Simulation summary

Within r²SCAN+rVV10, an α-In2Se3-type monolayer of In2S3 (at -4% biaxial strain, in a form that is polar, but stacked as AbBaC, on the polar form's lattice) (remark: not checked against measurements) is found to have an energy difference ΔE with respect to the polar phase of 9.77 meV per 5-atom cell.